DFT results

* InGaZnO₄ in the amorphous phase, Ga atom (bonded to 4 O; 3.74 Å from the defect) at an O vacancy (charge 0; the missing O was bonded to 1 Ga and 3 Zn; nearest metals Ga at 1.5 Å, Zn at 1.5 Å, Zn at 2.6 Å, Zn at 2.7 Å and Ga at 3.6 Å): HSE06 on r2SCAN geometries (remark: such values missed their lab check; a learned potential made the glass) ⁷¹Ga C_Q 15.7 MHz